First-principles data

Q: What does ωB97M-V/SMD//B3LYP-D4 give for the first transition state in the aqueous cleavage of the Si-C bond of Si(OSiH3)(OH)2-CH3 (a cluster model of a low-k organosilicate) by water (helped by ethylenediamine) (3 further explicit waters, etchant at 1 mol/L, associative path; at this point: Si-O forms and H transfer)?
A: The Si-C Wiberg bond order (bond to the leaving group) is 0.78, the intrinsic atomic orbital charge on the central Si is 1.77 e, the intrinsic atomic orbital charge on the leaving C is -0.92 e and the Si-O Wiberg bond order (forming bond) is 0.34.

Q: What does ωB97M-V/SMD//B3LYP-D4 give for the intermediate in the aqueous oxidation of the Si-C bond of Si(OH)F2-CH2SiH3 (a cluster model of SiC or SiCO) by HO2⁻ (3 further explicit waters, etchant at 1 mol/L, multistep oxidation; at this point: adduct)?
A: The Si-C Wiberg bond order (bond to the leaving group) is 0.72, the intrinsic atomic orbital charge on the central Si is 1.86 e and the intrinsic atomic orbital charge on the leaving C is -1.12 e.